Computed values

Task: estimate the r2SCAN result for Pd₂NiAs₄ (space group No. 12).
Answer: electrons per atom (filled shells, Ni 3d) 8.8, band centre from the Fermi level (filled shells, Ni 3d) -2.72 eV, electrons per atom (filled shells, Pd 4d) 9.1, band centre from the Fermi level (filled shells, Pd 4d) -3.89 eV, electrons per atom (filled shells, As 4s) 1.7 and band centre from the Fermi level (filled shells, As 4s) -11.35 eV

Task: estimate the r2SCAN result for CuSc₈C₄ (space group No. 87).
Answer: electrons per atom (filled shells, Sc 3d) 1.7, band centre from the Fermi level (filled shells, Sc 3d) -2.04 eV, electrons per atom (filled shells, Cu 3d) 9.7, band centre from the Fermi level (filled shells, Cu 3d) -2.53 eV, electrons per atom (filled shells, C 2p) 3.5 and band centre from the Fermi level (filled shells, C 2p) -2.54 eV